Computed values

Crystal	Method	Remark	Result
the reaction CH3OH* → CH2OH* + H* on Al-terminated Al3Ta(110)	r2SCAN+rVV10//rev-vdW-DF2	not checked against measurements	ΔE of reaction with adsorbates at infinite separation 0.44 eV
substitutional Ni at the W site 3.1 Å below the Si-terminated (112) surface of tetragonal WSi2	r2SCAN+rVV10 on rescaled rev-vdW-DF2 geometries	the same calculation in rev-vdW-DF2 missed its lab check on pure metals	substitution energy relative to bulk W and ferromagnetic bulk Ni 0.99 eV; ΔE_seg (this site minus the equivalent site at 5.1 Å depth) -0.59 eV